Calculated properties

Crystal	Space group	Theory	Density of states at the Fermi energy [per eV per atom]
full-Heusler Ni₂MnSb	-	DFT-r2SCAN	0.51
Ti₄AgGa₅	#123	DFT-r2SCAN	0.55
Mg₄InSn₅	#123	DFT-r2SCAN	0.44
pyrochlore iridate Y₂Ir₂O₇	-	DFT-r2SCAN	0.25
LaSn2Bi3	Pmc21	r2SCAN+rVV10	0.23
Mg4In2Bi	Cmcm	DFT-r2SCAN	0.37
Y₅Rh₄In	#123	DFT-r2SCAN	0.44
PtIn₆Bi₂	#189	r2SCAN+rVV10	0.42
Zr₆CoSe₂	#189	DFT-r2SCAN	0.54
La₃Co₃Sn	#176	DFT-r2SCAN	0.73
In2Ga2Sn	C2/m	DFT-r2SCAN	0.37
DyPt2Si2	P4/nmm	DFT-r2SCAN	0.44